Simulation summary

r²SCAN gives Ni$_5$CaSi$_3$ (Cmcm) a formation energy of -0.60 eV per atom.
r²SCAN+rVV10 predicts that PbCsSbBr$_6$ (P312) has a distance to the next valence band of 0.23 eV.